According to r²SCAN+U, monoclinic Cs<sub>2</sub>O<sub>6</sub>Pu<sub>3</sub> (C2/m) has an avg. Bader vol. (Cs) of 34.1 Å^3, an avg. Bader vol. (Pu) of 18.6 Å^3 and an avg. Bader vol. (O) of 16.7 Å^3.
At the r²SCAN+U level, monoclinic Ni<sub>2</sub>O<sub>5</sub>Zn (C2/m) shows a C<sub>11</sub> of 107 GPa, a C<sub>12</sub> of 55.5 GPa, a C<sub>13</sub> of 33.1 GPa, a C<sub>22</sub> of 218 GPa, a C<sub>23</sub> of 40.2 GPa and a C<sub>33</sub> of 88.7 GPa.
According to r²SCAN, tetragonal AsMn<sub>2</sub>Pt<sub>9</sub> (P4/mmm) has a ħω_p of 3.86 eV, a v<sub>F</sub>,rms of 3.62 ×10⁵ m/s, a ρ<sub>0λ</sub> product of 13.3 ×10⁻¹⁶ Ω m², a minimum plasma frequency of 3.48 eV, a largest principal plasma frequency of 4.03 eV and a product of resistivity and electron mean free path along the most favourable axis of 12.4 ×10⁻¹⁶ Ω m².
According to r²SCAN, SrCrCuAs2 (I-4m2) has an EFG tensor eigenvalue V<sub>zz</sub> for As of -5.81 ×10²¹ V/m², an As-site field-gradient asymmetry parameter of 0.25, an As NQCC (absolute value) of 43.7 MHz and a frequency of the uppermost As NQR line of 22.1 MHz.
At the r²SCAN level, monoclinic F<sub>8</sub>Pd<sub>2</sub>Sr (C2/m) shows an electron band mass of 3.30 m₀.
According to r²SCAN, orthorhombic Al<sub>2</sub>InLa<sub>8</sub> (Immm) has a real relative permittivity (n² − k²) at 633 nm of -10 and an Im(ε) at 633 nm of 24.
At the HSE06 level, monoclinic Li<sub>3</sub>O<sub>6</sub>Rh<sub>2</sub>Sc (C2/m) shows a calculated smallest valence-to-conduction band separation at the same k-point of 3.66 eV and a calculated band gap including spin-orbit coupling of 3.43 eV.
According to r²SCAN, Sc4MgZn3 (P4/mmm) has an average volume per atom of 19.7 Å³/atom.
At the r²SCAN+rVV10 level, monoclinic C<sub>9</sub>H<sub>16</sub>BF<sub>4</sub>FeN<sub>5</sub>O<sub>3</sub> (Cc) shows a mean net atomic charge of Fe from Bader analysis of 1.16 e, a mean net atomic charge of B from Bader analysis of 2.52 e, a mean net atomic charge of C from Bader analysis of 0.25 e, a mean net atomic charge of O from Bader analysis of -0.36 e, a mean net atomic charge of N from Bader analysis of -0.43 e and a mean net atomic charge of H from Bader analysis of 0.05 e.
According to r²SCAN, SrPd4Ge (C2/m) has a partial DOS of Sr 4d states at E<sub>F</sub> per eV and Sr atom of 0.32, a partial DOS of Pd 4d states at E<sub>F</sub> per eV and Pd atom of 0.36, a partial DOS of Ge 4s states at E<sub>F</sub> per eV and Ge atom of 0.11 and a partial DOS of Ge 4p states at E<sub>F</sub> per eV and Ge atom of 0.63.
According to HSE06, monoclinic ErHo<sub>2</sub>O<sub>6</sub>Rb<sub>3</sub> (C2/m) (remark: 4f levels left out) has a calculated band gap E<sub>g</sub> of 5.11 eV.
At the r²SCAN+rVV10 level, monoclinic Nb<sub>2</sub>PdS<sub>4</sub>Se<sub>2</sub> (C2/m) shows an avg. Bader vol. (Pd) of 17.2 Å^3, an avg. Bader vol. (Nb) of 12.2 Å^3, an avg. Bader vol. (Se) of 25.1 Å^3 and an avg. Bader vol. (S) of 22.7 Å^3.